First-principles data

We ran optB86b-vdW on a 2D form of WMoTe4 (in-plane strain: +0.5%, biaxial) and found that its ionization potential is 5.0 eV. When a 2D form of ZrSnS4 (in the ZrSnSe4 lattice) is calculated with HSE06, the ionization potential is 7.3 eV. When a 2D form of SnLaSbTe4 is calculated with revTPSS (remark: doubtful), the ionization potential is 6.1 eV. When a 2D form of Sb2Se2Te is calculated with HSE06 (remark: doubtful), the ionization potential is 5.4 eV. When a 2D form of YLuCl6 is calculated with r²SCAN, the ionization potential is 8.7 eV. When a 2D form of BiSb3S6 (in-plane strain: +1.6%, biaxial) is calculated with PW91, the ionization potential is 5.8 eV. When a sheet of SnBiSbSe4 is calculated with LDA, the ionization potential is 5.8 eV. When a 2D form of gallium(II) sulfide (GaS) (in the GaSe lattice) is calculated with PBE, the ionization potential is 6.0 eV. When a sheet of WTe2 is calculated with HSE06, the ionization potential is 5.0 eV. We ran PBE on a 2D form of gallium(II) selenide (GaSe) (in-plane strain: +1.6%, biaxial) and found that its ionization potential is 5.7 eV. We ran LDA on a 2D form of BiSbTe3 and found that its ionization potential is 5.3 eV. We ran LDA on a 2D form of WMoS3Se (remark: doubtful) and found that its ionization potential is 6.1 eV. When a 2D form of SnGeSeTe (uniaxial ε = +2% along the shortest lattice translation) is calculated with HSE06@PBE (remark: doubtful), the ionization potential is 5.0 eV. When a 2D form of Mg2GeSe6S is calculated with PBE, the ionization potential is 6.1 eV. When a 2D form of ScGe2SbS5 (uniaxial ε = +1% along the shortest lattice translation) is calculated with PBE (remark: doubtful), the ionization potential is 6.4 eV. When a sheet of InI is calculated with PBEsol, the ionization potential is 4.9 eV. When a sheet of Bi2Se3 is calculated with HSE06, the ionization potential is 6.4 eV. We ran HSE06 on a sheet of Sc2Ge2S5 and found that its ionization potential is 6.3 eV. When a sheet of In3TeSeS is calculated with rSCAN, the ionization potential is 6.1 eV. When a 2D form of Sn2S3Se is calculated with HSE06@PBE (remark: doubtful), the ionization potential is 6.3 eV. When a sheet of PtS2 is calculated with PBE, the ionization potential is 6.4 eV. We ran r²SCAN on a 2D form of vanadium(III) oxybromide (VOBr) (in-plane strain: +2%, biaxial) and found that its ionization potential is 5.7 eV. When a 2D form of SnGeSe4 is calculated with HSEsol, the ionization potential is 6.3 eV. When a sheet of BiSbSe3 is calculated with PBEsol (remark: doubtful), the ionization potential is 5.7 eV. When a 2D form of WMoS2Te2 is calculated with HSE06@PBE, the ionization potential is 5.2 eV. We ran RPBE on a 2D form of WSSe (+3% in-plane uniaxial strain perpendicular to the shortest lattice vector) and found that its ionization potential is 5.3 eV. We ran revPBE+SOC on a sheet of InTe (+0.5% uniaxial strain in its plane, at right angles to a shortest lattice vector) and found that its ionization potential is 5.2 eV. We ran LDA on a 2D form of Ga2BiSb3Te9 (remark: doubtful) and found that its ionization potential is 5.2 eV. When a 2D form of ScSbSe2Te is calculated with HSE06 (remark: doubtful), the ionization potential is 4.9 eV. When a 2D form of zinc(II) oxide (ZnO) is calculated with r²SCAN, the ionization potential is 4.2 eV. We ran PBEsol on a 2D form of antimony oxysulfide (Sb2OS2) (uniaxially strained in-plane by +4.8%, normal to a shortest lattice vector, remaining dimensions unchanged) and found that its ionization potential is 5.4 eV. When a 2D form of indium monosulfide (InS) (uniaxial ε = +4.5% along the shortest lattice translation) is calculated with PBE, the ionization potential is 6.2 eV.